ωB97M-V/SMD//B3LYP-D4 gives aqueous Si-C bond breaking with water as the reactant (Si(CH2SiH3)2F-CH2SiH3 cluster for SiC or SiCO) (associative pathway in pure water, 3 extra explicit H2O) (remark: this method missed its lab check) an electronic energy of the reactant complex relative to the isolated reactants of -23.6 kJ/mol, an electronic energy of the Si–O bond-forming first transition state with respect to the separated reactants of 60.9 kJ/mol, a ΔE_elec of the first intermediate (adduct) vs. separated reactants of 52.5 kJ/mol, a second-step (H transfer) transition-state electronic energy relative to the reactants at infinite separation of 62.6 kJ/mol, an electronic energy of the second intermediate (adduct) relative to the isolated reactants of 58.1 kJ/mol and an electronic energy of the third transition state relative to the separated reactants (Si-C breaks and 2 H transfers) of 137.6 kJ/mol.
HSE gives N on Al's site in wurtzite AlN (space group P63mc) (charge -2, spin 1, about Cs symmetry) (remark: such values missed their lab check; not corrected for spin contamination; values under 150 MHz may be the supercell's) an axial ZFS DSS from the spin-spin interaction alone of 36288 MHz and a magnitude of the transverse zero-field splitting from dipolar spin-spin coupling alone of 43 MHz.
RPBE//rev-vdW-DF2 gives BHF2* on Ru(0001) (remark: the same calculation in rev-vdW-DF2 missed its lab check on binding energies) a harmonic ΔG_ads at 200 °C, 10 Pa of 0.74 eV, a harmonic ΔG_ads at 300 °C, 10 Pa of 0.98 eV and a harmonic ΔG_ads at 400 °C, 10 Pa of 1.21 eV.
rev-vdW-DF2 gives the band of the bend of OH bonded to three In (the higher in wavenumber of 2 such; one mode per cell) at the reacting site after the step O-H* + MoO2Cl2 → O-MoO2Cl* + HCl on In2O3(111) (bixbyite, hydroxylated, 3.4 bridging OH/nm²) (1.8 nm² supercell) (remark: such values missed their lab check in r2SCAN+rVV10; the product may have lower forms) a harmonic vibrational frequency of 662 1/cm.
r²SCAN+rVV10//rev-vdW-DF2 gives MoO2Cl2 adsorbed on the Mo(110) surface precovered with 10.7 × 10^14 NH/cm² (1.12 nm² surface supercell) (remark: the same calculation in rev-vdW-DF2 missed its lab check on clean surfaces; the layer rearranges into a higher form than its reference, and a lower one may exist; it may split as it lands) a change in adsorption energy relative to the clean surface (positive = weaker binding) of 2.40 eV.
r²SCAN+rVV10 predicts that (dimethylamino)trimethylsilane adsorbed on a-Al2O3 with 7.2 F/nm² (1.11 nm² surface unit cell) (remark: one patch of a glass that a learned potential made; the slab has a lower form) has a shortest distance from the molecule's N to the surface's Al of 2.02 Å, an adsorption-induced elongation of the molecule's longest-stretched Si-N bond of 7 % and an adsorbate net charge from Bader analysis of 0.07 e.
scalar-relativistic PBE0 gives the La–Hf pair (neutral atoms, isolated) (lowest state found, E(AB) − E(A) − E(B)) (remark: not checked against measurements) an energy relative to the separated atoms at R = 0.9 Å of 474.6 eV and an energy relative to the separated atoms at R = 1 Å of 299.9 eV.
rev-vdW-DF2 + harmonic transition-state theory predicts that outward hopping of H at the Si termination of Mo3Si(110) (H coverage 1.5 nm⁻², lowest-energy subsurface site (depth ≤ 2.15 Å) → lowest-energy adsorption site, no tunneling correction) (remark: not checked against measurements) has a log10 of the rate coefficient in 1/s at 200 °C of 12.2, a log10 of the rate coefficient in 1/s at 300 °C of 12.4 and a log10 of the rate coefficient in 1/s at 400 °C of 12.5.
B2GP-PLYP-D3(BJ)//ωB97X-D3(BJ) gives the gas-phase dissociative ionization e⁻ + Si(NMe2)3(OMe) → Si(NMe2)2(OMe) + NMe2⁺ + 2 e⁻ (remark: not checked against measurements; a ground state's spin is unsure; the ion is taken intact, though it has a lower isomer) a thermochemical threshold at 0 K of 13.08 eV.
rev-vdW-DF2//r²SCAN+rVV10 gives the reaction Hf(Me2amd)* + F* + H(Me2amd)(g) → Hf(Me2amd)2* + HF(g) (Me2amd = N,N'-dimethylacetamidinate) at a top Hf atom (originally bonded to already come out onto the surface, 6.3 Å from its site, and has 6 F) on fluorinated monoclinic HfO2(-111), with 18.3 F per nm² (in a rebuilt form of the surface, 1.31 nm² cell) (remark: not checked against measurements; includes a rearrangement of the surface; the surface has many rebuilt forms, and lower ones may exist; the surface is metastable, as it has a lower form) a ΔE of ligand uptake of -0.63 eV.
r²SCAN+rVV10 on r²SCAN geometries predicts that an extra indium atom in porous organosilicate glass (SiCOH) with a 2:3 methyl-to-Si ratio (net charge +1, Fermi energy at midgap, cell average over ground-state sites) (remark: not checked against measurements; the glass is a bond-switching model) has a dissolution energy relative to bulk In of 0.90 eV and a solution energy with a gas-phase In atom as reference of -1.75 eV.
scalar-relativistic r²SCAN predicts that the Mg–Fe pair (neutral atoms, isolated) (lowest-energy state found, μ > 0 for Fe(δ+) polarity) has a dipole moment at a separation of 1.6 Å of 0.21 D, a dipole moment at a separation of 1.8 Å of 0.24 D, a dipole moment at a separation of 2 Å of 0.17 D, a dipole moment at a separation of 2.2 Å of 0.02 D and a dipole moment at a separation of 2.4 Å of -0.16 D.
RPBE//r²SCAN+rVV10 predicts that the reaction Ru(acac)2(CO)2 → Ru(acac)(CO)2* + acac* (with further changes of bonds; Ru(acac)2(CO)2 = bis(acetylacetonato)dicarbonylruthenium) on clean (001) surface of C54-type TiSi2 (1.57 nm² surface unit cell) (remark: r2SCAN+rVV10 missed its lab check on barriers; a higher saddle may lie on the way; a lower, reacted state exists; crowded by its periodic images; includes a rearrangement of the surface; its electronic state is in doubt; other bonds change too; the adsorbed molecule has a nearly broken bond; the slab has a lower form) has an activation energy Ea referenced to the adsorbed state of 0.58 eV.
r²SCAN gives the Σ3 (55-7)/(-1-13)[1-10] asymmetric tilt grain boundary in diamond-cubic Si (remark: not checked against measurements; a lower structure may exist; the boundary was relaxed in a higher electronic state) a work of separation from the relaxed surface energies of the pristine crystal of 2.65 J/m².
r²SCAN+rVV10 gives the α-PbO2-type polymorph of TiO2 with 2 La-for-Ti and 2 F-for-O substitutions in 8 f.u. (lowest in energy of the arrangements tried, cell shape and volume relaxed) (remark: this method missed its lab check; the rutile cell is partly reconstructed; the α-PbO2-type cell is partly reconstructed; these methods wrongly put other TiO2 phases below rutile; the α-PbO2-type cell's phonons weren't tested) a ΔE vs. rutile of -234.8 meV per formula unit.
RPBE//rev-vdW-DF2 predicts that an adlayer of NH on Si-terminated IrSi(011) (axes b < a < c) (1.57 nm² surface supercell) (remark: not checked against measurements; the surface itself rearranges; lies above a mixture of thinner and denser layers in rev-vdW-DF2) has a ΔEf per adsorbate at 12.7 nm^-2 vs. NH3(g) and H2(g), mean of 0.90 eV, a ΔEf per adsorbate at 14.0 nm^-2 vs. NH3(g) and H2(g), mean of 1.04 eV and a ΔEf per adsorbate at 14.6 nm^-2 vs. NH3(g) and H2(g), mean of 1.12 eV.
transition-state theory on ωB97M-V//r²SCAN+rVV10 predicts that methoxo(methyl)bis(methylcyclopentadienyl)hafnium adsorbed on a full inhibitor layer of (dimethylamino)trimethylsilane (bound by SiMe3(NMe2) + H* → SiC3H9* + C2H7N; 2.5 per nm²) on amorphous HfO2 with 6.7 OH/nm² (1.19 nm² slab cell, gas phase at 10 Pa) (remark: not checked against measurements; one patch of a glass that a learned potential made; with estimated vibrations) has a log10 θeq of the intact molecule at 250 °C, neglecting reactions of -6.0.
r²SCAN predicts that Cu (space group Fm-3m) ((111)[11-2] shear at a constant hydrostatic pressure of 4 GPa, other stress components relaxed, stress and strain relative to the hydrostatic state) has a τ_true at shear strain γ = 1.4% of 0.53 GPa, a τ_true at shear strain γ = 3.5% of 1.21 GPa, a τ_true at shear strain γ = 7% of 2.02 GPa, a τ_true at shear strain γ = 10.5% of 2.43 GPa, a τ_true at shear strain γ = 12.2% of 2.50 GPa and a τ_true at shear strain γ = 14% of 2.50 GPa.
a collision-limit estimate on r²SCAN-D4//PBE0-D3(BJ) gives the gas-phase reaction NbF5(py) → NbF5 + pyridine (py: pyridine) (remark: not checked against measurements) a log10(k∞,max/s⁻¹) at 200 °C of 4.9, a log10(k∞,max/s⁻¹) at 300 °C of 7.2 and a log10(k∞,max/s⁻¹) at 400 °C of 8.8.
rev-vdW-DF2 predicts that *CH3CO → *CH3C + *O over Rh(211) (remark: this method missed its lab check) has a forward activation barrier from the adsorbed reactant of 0.89 eV.
optB88-vdW//rev-vdW-DF2 predicts that the reaction Al(CH3CH(CH2)CH3)* + H* → Al* + CH3CH(CH3)CH3* on Al-terminated RuAl(100) (remark: the same calculation in rev-vdW-DF2 missed its lab check; a lower minimum lies just before the saddle) has an energy barrier measured from the isolated adsorbed reactants of 1.40 eV.
HSE predicts that P(O) in A-type La2O3 (occupying 2d with 4 La and 3 O neighbours at an average 2.60 Å) (remark: a further charge may be stable; not checked against measurements) has a most positive stable charge of 5 e and a lowest stable defect charge state of -1 e.
ωB97M-V//ωB97X-D3(BJ) gives the gas-phase formation of MoH(O)Cl2 and SiH3SiH2Cl from MoOCl3 and Si2H6 via ligand exchange a quantum tunnelling correction factor at 100 °C from the Eckart model for the highest transition state of 1, a quantum tunnelling correction factor at 200 °C from the Eckart model for the highest transition state of 1, a quantum tunnelling correction factor at 300 °C from the Eckart model for the highest transition state of 1 and a quantum tunnelling correction factor at 400 °C from the Eckart model for the highest transition state of 1.
RPBE + harmonic transition-state theory on rescaled rev-vdW-DF2 geometries and vibrations gives outward diffusion of C at the Ru/Si-terminated CsCl-type RuSi(110) surface (1.4 C nm⁻², initial state: lowest-energy site 2.15–4.3 Å deep, final state: lowest-energy site ≤ 2.15 Å deep) (remark: not checked against measurements) a log10 of the rate coefficient in 1/s at 200 °C of -6.1, a log10 of the rate coefficient in 1/s at 300 °C of -2.8 and a log10 of the rate coefficient in 1/s at 400 °C of -0.4.
DD-r²SCAN gives Zn(Ga) in ZnGaInO4 (space group P2/m) (cation-ordered cell, M = 2 μB at charge +1, M = 1 μB at charge 0, metastable structure in charge state +1) (remark: from an extrapolated curve; such barriers missed their lab check, and real ones can be far lower) a classical thermal barrier for electron capture from the 1D configuration-coordinate model, starting charge state +1 of 1.08 eV, an electron capture barrier from Marcus theory (initial charge state +1) of 1.48 eV, a hole capture barrier Eb (classical, CCD, initial charge state q = 0) of 0.02 eV and a Marcus hole-capture barrier, q = 0 of 0.04 eV.
harmonic transition-state theory on optB88-vdW//rev-vdW-DF2 predicts that C2H2* → CHC* + H* on N/Ti-terminated TiN(100) (remark: the same calculation in rev-vdW-DF2 missed its lab check on barriers) has a log10(k1/s⁻¹), forward step, T = 200 °C of 4.8, a log10(k1/s⁻¹), forward step, T = 300 °C of 6.5, a log10(k1/s⁻¹), forward step, T = 400 °C of 7.7, a log10 of the reverse rate constant in s⁻¹ at 300 °C, per site at unit coverages of 6.2 and a log10 of the reactive sticking probability at 300 °C of -4.8.
B3LYP-D4/C-PCM with no outer waters gives [NbOF5]²⁻ in aqueous solution (singlet with an octahedral ligand arrangement) a smallest bond length between Nb and F of 1.970 Å, a longest Nb–F bond length of 2.097 Å and a bond length R(Nb–O_oxo) of 1.761 Å.
HSE06 ΔSCF gives a Zn atom (bonded to 3 O at 1.90 to 1.95 Å; 3.5 Å into the amorphous InGaZnO4 from the interface) in a stack of amorphous SiO2 on an amorphous InGaZnO4 substrate (remark: atoms' shifts narrowly missed their lab check; one small model of the interface) a ΔEB(Zn 2p) referenced to the average line position inside the a-InGaZnO4 layer of 0.23 eV.
rev-vdW-DF2 predicts that the reaction NbH3Cp2* + H* → NbH3(Cp)* + CpH* on Si-terminated NbSi2(10-12) (remark: the saddle is only one stage's, and another may be higher; the barrier may be far too high, as the path may not begin at the reactant's lowest pose; DFT didn't follow the whole path) has a r(Nb···C) of the scissile bond in the transition structure of 2.31 Å, a C-H separation at the saddle point for the nascent bond of 1.57 Å, a magnitude of the imaginary frequency at the transition state in the rigid-slab approximation of 1059 1/cm, a Q_ads^TS (Bader, net) of -1.75 e and a zero-point energy contribution to the forward activation barrier of -0.12 eV.
r²SCAN molecular dynamics predicts that the recoil ejection of MgF from the surface of fluorinated MgO(111), with 13.1 bridging F per nm² (kick along the outward normal to the group MgF as a whole with ligands that it shared with its neighbours, which has 3 Mg-O, 2 Mg-F and 2 F-Mg bonds to the surface and whose Mg lies 0.96 Å below the highest atom, 0.91 nm² cell at 0 K, one trajectory after a recoil of 14.01 eV) has a net restoring force F acting on the recoiling MgF at 56 fs of 2.50 eV/Å, a net restoring force F acting on the recoiling MgF at 68.31 fs of 2.25 eV/Å, a net restoring force F acting on the recoiling MgF at 80.33 fs of 1.89 eV/Å, a net restoring force F acting on the recoiling MgF at 95.18 fs of 1.51 eV/Å and a net restoring force F acting on the recoiling MgF at 113.89 fs of 0.64 eV/Å.
r²SCAN-D4//ωB97X-D3(BJ) predicts that the gas-phase dissociative ionization e⁻ + Mo(cod)(CO)2 → Mo(CO)2⁺ + cod + 2 e⁻ (cod: 1,5-cyclooctadiene) (remark: not checked against measurements) has a thermochemical threshold at 0 K of 10.29 eV.
ωB97M-V//ωB97X-D3(BJ) gives the gas-phase dissociation AlCl2(NEt2)⁻ → AlCl2⁻ + NEt2 (remark: not checked against measurements) a fragmentation energy at 0 K of 2.17 eV.